GGA-PBEsol predicts that the (100) surface of CoPdGe [P4/nmm] (5.4 Å film) has a mean nearest-neighbour (NN) spacing of 2.392 angstrom, a separation of the film's two opposite outermost atomic planes of 3.744 angstrom and a shortest interatomic distance d_min of 2.339 angstrom.
GGA-PBE predicts that the (11-20) face of MgGeN2 (magnesium germanium nitride) [P3m1, trigonal] (8.1-Å-thick slab) has a mean nearest-neighbour (NN) spacing of 1.879 angstrom, a separation of the film's two opposite outermost atomic planes of 6.948 angstrom and a shortest interatomic distance d_min of 1.756 angstrom.
GGA-PBEsol gives the (010) face of aluminum gallium nitride (AlGa3N4) [Cm, monoclinic] (4.7-Å-thick slab) a mean nearest-neighbour (NN) spacing of 1.854 angstrom, a separation of the film's two opposite outermost atomic planes of 3.269 angstrom and a shortest interatomic distance d_min of 1.799 angstrom.
GGA-PBE gives a ZrGeSi(010) slab [Fdd2, orthorhombic] (9.1-Å-thick slab) a mean nearest-neighbour (NN) spacing of 2.613 angstrom, a separation of the film's two opposite outermost atomic planes of 6.897 angstrom and a shortest interatomic distance d_min of 2.532 angstrom.
GGA-PBE gives the (100) face of lanthanum iridium silicide (LaIrSi3) [I4mm, tetragonal] (6.4-Å-thick slab) a mean nearest-neighbour (NN) spacing of 2.535 angstrom, a separation of the film's two opposite outermost atomic planes of 4.413 angstrom and a shortest interatomic distance d_min of 2.320 angstrom.
GGA-PBE predicts that a Ti5C2N3(100) slab [C2/m, monoclinic] (13.1-Å-thick slab) has a mean nearest-neighbour (NN) spacing of 2.047 angstrom, a separation of the film's two opposite outermost atomic planes of 11.99 angstrom and a shortest interatomic distance d_min of 1.916 angstrom.
GGA-PBEsol predicts that the (100) face of indium gallium phosphide (InGaP2) [Pmn21, orthorhombic] (4.0-Å-thick slab) has a mean nearest-neighbour (NN) spacing of 2.344 angstrom, a separation of the film's two opposite outermost atomic planes of 2.530 angstrom and a shortest interatomic distance d_min of 2.288 angstrom.
LDA gives the (001) face of TiN (titanium nitride) (10.4-Å-thick slab) a mean nearest-neighbour (NN) spacing of 2.044 angstrom, a separation of the film's two opposite outermost atomic planes of 8.456 angstrom and a shortest interatomic distance d_min of 1.977 angstrom.
GGA-PBEsol gives the (001) face of Ni3Sn4 intermetallic [C2/m, monoclinic] (5.0-Å-thick slab) a mean nearest-neighbour (NN) spacing of 2.524 angstrom, a separation of the film's two opposite outermost atomic planes of 2.972 angstrom and a shortest interatomic distance d_min of 2.501 angstrom.
GGA-PBE gives the (10-10) surface of wurtzite AlN [P63mc] (8.1 Å film) a mean nearest-neighbour (NN) spacing of 1.832 angstrom, a separation of the film's two opposite outermost atomic planes of 6.230 angstrom and a shortest interatomic distance d_min of 1.775 angstrom.
GGA-PBE gives the (100) surface of Ag2BrI [C2/m] (19.2 Å film) (remark: doubtful: the cells may differ in a second way, such as a distortion that only some of them made, so their differences needn't come from the stated change) a mean nearest-neighbour (NN) spacing of 2.776 angstrom, a separation of the film's two opposite outermost atomic planes of 18.36 angstrom and a shortest interatomic distance d_min of 2.633 angstrom.
GGA-PBE predicts that a NaLaOSe(11-20) slab [R3m, rhombohedral] (6.0-Å-thick slab) has a mean nearest-neighbour (NN) spacing of 2.466 angstrom, a separation of the film's two opposite outermost atomic planes of 4.698 angstrom and a shortest interatomic distance d_min of 2.117 angstrom.